PBE run on (11-20)-oriented ordered CdS0.5Se0.5 surface in No. 156, 8.6 Å thick layer finished: ionization energy = 5.97 eV
PBEsol run on Au1 Cu2 Ti1 in No. 123 finished: elastic constant C33 = 210.7 GPa, elastic constant C44 = 77.60 GPa, largest spin moment on one atom = 0.276 μB
PET-OMat-S (machine-learned potential) run on (001)-oriented Co1 Ir1 Si2 surface in No. 4, 4.6 Å thick layer finished: surface energy = 1.49 J/m2
PBEsol run on (101)-oriented Ba3 O6 Sc2 surface in No. 139, 12.1 Å thick layer finished: electron affinity = 1.74 eV